r²SCAN+rVV10 predicts that Li(CF4)3(PF6) (P-1) has an E$_{latt}$ of 123.1 kJ mol⁻¹.
r²SCAN+rVV10 predicts that monoclinic CF$_{4}$ (#15) has an E$_{latt}$ of 27.9 kJ mol⁻¹.